Calculations on the reaction Ga-O + H2O → Ga-OH + H-O of one molecule with one Ga-O bond in Ga2O3 in non-crystalline form (pre-reaction complex at one 1.89 Å bond chosen for its low TS energy, attacked Ga coordinated by 5 O, leaving O by 3 Ga at 103° and 118° to that bond) with r²SCAN+rVV10 (remark: a learned potential made the glass; other bonds change too) yield a distance from the attacked Ga to the leaving O of 3.25 Å, a distance from the attacked Ga to the molecule's O of 1.89 Å, a distance from the molecule's O to the transferred H of 1.10 Å and a distance from the leaving O to the transferred H of 1.32 Å.